Simulation summary

With HSE06, we obtain for orthorhombic AsGa2Sb in Cmmm, no. 65 (remark: doubtful: it includes the strain energy of another functional's geometry) an energy of mixing from GaAs and GaSb in the P42/mnm structure of 19.89 meV/atom.